Simulation summary

Task: estimate the LAK + Boltzmann transport with a constant mean free path result for B2 LuHg (r2SCAN structure) (remark: the same calculation in r2SCAN missed its lab check).
Answer: apparent carrier density from the size of the mean Hall coefficient at 295 K 6.35 ×10²² cm⁻³ and Hall mobility at 295 K per nm of mean free path 0.830 cm²/(V s)

Q: What does r²SCAN ΔSCF on r²SCAN+rVV10 geometries give for a C atom (bonded to 3 H and C; C-C 1.49 Å; the higher in binding energy of 2 such; one of 2 alike) of gaseous pentamethylcyclopentadiene (C5Me5H) (isolated molecule)?
A: The core-level C 1s binding energy (from the vacuum level, calibrated to one measured line) is 290.36 eV, the core-level C 1s binding-energy shift (relative to C bonded to 4 H in gaseous CH4) is -0.48 eV, the initial-state part of the C 1s shift (relative to C bonded to 4 H in gaseous CH4) is 0.30 eV and the final-state (screening) part of the C 1s shift (relative to C bonded to 4 H in gaseous CH4) is -0.78 eV.

Q: What does ωB97M-V//ωB97X-D3(BJ) give for the metathesis reaction Nb(CH3)3Cl2 + AlH3 → NbH(CH3)3Cl + AlH2Cl in the gas phase (remark: not checked against measurements)?
A: The reaction enthalpy at 298 K is -2.4 kJ/mol, the Gibbs energy of reaction at 100 °C and 1 bar is -11.0 kJ/mol, the Gibbs energy of reaction at 200 °C and 1 bar is -14.5 kJ/mol, the Gibbs energy of reaction at 300 °C and 1 bar is -18.1 kJ/mol and the Gibbs energy of reaction at 400 °C and 1 bar is -21.9 kJ/mol.

Task: estimate the r²SCAN+rVV10//rev-vdW-DF2 result for CH3* + O* → CH2* + OH* on Pt(111) (remark: the same calculation in rev-vdW-DF2 missed its lab check).
Answer: activation barrier from the separately adsorbed reactants 1.60 eV

Q: What does scalar-relativistic r²SCAN give for an isolated B⁰–B⁰ atom pair (lowest electronic state found, the interaction energy over the bare nuclei's repulsion) (remark: not checked against measurements)?
A: The screening function (0.25 Å apart) is 0.308, the screening function (0.3 Å apart) is 0.247, the screening function (0.35 Å apart) is 0.200, the screening function (0.4 Å apart) is 0.164, the screening function (0.45 Å apart) is 0.137 and the screening function (0.5 Å apart) is 0.116.

Task: estimate the LAK + Landauer transport result for the bcc Mo Σ3 (112)[1-10] coherent twin boundary with S at the boundary (substituting for Mo, 2.74 solute atoms per nm²) (remark: the same calculation in r2SCAN missed its lab check on pure metals' clean boundaries; may not be converged).
Answer: specific resistance added to the clean boundary's 0.282 fΩ m², specific resistance 0.959 fΩ m², mean electron reflection probability 52.5 % and Landauer conductance per area 0.5477 ×10¹⁵ S/m²

Task: estimate the PBEsol ΔSCF on HSE06 geometries result for a C atom (bonded to 1 F at 1.43 Å and 3 Si at 1.88 to 1.90 Å; bonded to the added F; 0.8 Å into the 4H-SiC from the interface at the C face (000-1) of 4H-SiC) at a C dangling bond (backed by three Si) with added F (charge -2; 0.1 Å into the 4H-SiC from the interface at the C face (000-1) of 4H-SiC) in a stack of 4H-SiC with SiO2 films on its polar faces (model 3) (remark: atoms' shifts narrowly missed their lab check; one small model of the interface).
Answer: core-level C 1s binding-energy shift (relative to the mean line inside the 4H-SiC without the defect) 1.08 eV, initial-state part of the C 1s shift (relative to the mean line inside the 4H-SiC without the defect) 0.73 eV and final-state (screening) part of the C 1s shift (relative to the mean line inside the 4H-SiC without the defect) 0.35 eV

Task: estimate the r²SCAN+rVV10//rev-vdW-DF2 result for the reaction CH3F* → CH3* + F* on N/Ti-terminated TiN(100) (remark: not checked against measurements).
Answer: reaction energy (each species adsorbed separately) -2.09 eV

Task: estimate the r2SCAN meta-GGA result for an N dangling bond (backed by three Al) with S in place of the N near the interface of Al2O3 on Al0.25Ga0.75N(0001) (1.3 Å into the Al0.25Ga0.75N from interface 2, the N face, (000-1), of Al0.25Ga0.75N against Al2O3) (remark: one site in one model; not checked against measurements).
Answer: passivation reaction energy (negative if exothermic) exchanging atoms with orthorhombic S8 and N2 molecules (Fermi level at mid-gap of Al0.25Ga0.75N) -0.86 eV

Q: What does DD-r²SCAN give for an Ag atom occupying a Si lattice site (Ag(Si)) in quartz (silicon(IV) oxide) in P3221 (in its lowest form at each charge) (remark: the supercell may bias an open shell's anisotropy; not checked against measurements)?
A: The slope of the formation energy with tensile biaxial strain in the (001) plane (charge 0) is -85 meV/%, the slope of the formation energy with tensile strain under uniaxial stress along [100] (charge 0, minimum over orientations) is -67 meV/% and the slope of the formation energy with tensile strain under uniaxial stress along [100] (charge 0, maximum over orientations) is -7 meV/%.

Task: estimate the DFT-LDA result for polar orthorhombic (Pca21) ZrO2 with Al on 6.25% of the cation sites and compensating vacancies on 1.56% of the O sites ((111) film at 0% biaxial strain, one quasi-random Zr30Al2O63 cell, single domain, axis 1 the long one and 3 along the polarization as counted from fluorite) (remark: not checked against measurements; functionals disagree widely).
Answer: piezoelectric constant e33 -1.92 C/m²

Task: estimate the r2SCAN meta-GGA result for a pair made of an interstitial H atom and a N atom occupying an O lattice site (H(i)–N(O)) in ferroelectric orthorhombic hafnium(IV) oxide (charge 0, at a 3-fold site of O, C1 symmetry, atom: the defect's H, with 1 N and 2 Hf as neighbours).
Answer: on-site force constant (stiffest axis, with all other atoms held) 41.0 eV/Å², on-site force constant (middle axis, with all other atoms held) 3.13 eV/Å², on-site force constant (softest axis, with all other atoms held) 2.35 eV/Å² and harmonic zero-point energy with H less that with D 89 meV

Task: estimate the rev-vdW-DF2 result for an ordered monolayer of the thiol C6H6S (R-SH → RS* + ½ H2, R = phenyl) on bare Ta(110) surface (3.72 molecules per nm², 2 per cell) (remark: not checked against measurements; a packing with broken molecules is lower, so the layer may not last).
Answer: reaction energy per molecule (from the uncoated surface and the gas, negative if favourable) -3.19 eV and reaction energy per area (from the uncoated surface and the gas, negative if favourable) -11.9 eV/nm²

Q: What does HSE06 on r²SCAN geometries give for slip by 1/3[-12-10] on the (10-10) plane in boron nitride (BN) in P63mc (between atomic planes 0.73 Å apart, between its closer planes) (remark: not checked against measurements)?
A: The unstable stacking fault energy (also relaxed sideways) is 3386 mJ/m².

Task: estimate the r2SCAN meta-GGA result for an O atom (bonded to 2 In and 1 Zn; 3.36 Å from the defect) at an O vacancy (charge 0; the missing O was bonded to 1 In, 1 Ga and 2 Zn; nearest metals Zn at 1.8 Å, Ga at 1.9 Å, In at 2.0 Å, Zn at 2.5 Å and Zn at 3.7 Å) in amorphous InGaZnO4 (cooled at 270 K/ps) (remark: such values missed their lab check; a learned potential made the glass).
Answer: quadrupole coupling C_Q of ¹⁷O 5.55 MHz and field-gradient asymmetry η 0.14

Q: What does transition-state theory on CCSD(T)//PBE0-D3(BJ) give for the gas-phase reaction BCl3 + NH3 → BCl2(NH2) + HCl (remark: not checked against measurements; the barrier from the reactants' complex may be much higher)?
A: The log10 of the rate per molecule in s⁻¹ under 100 Pa of the co-reactant (200 °C) is 0.0, the log10 of the rate per molecule in s⁻¹ under 100 Pa of the co-reactant (300 °C) is 0.5 and the log10 of the rate per molecule in s⁻¹ under 100 Pa of the co-reactant (400 °C) is 0.9.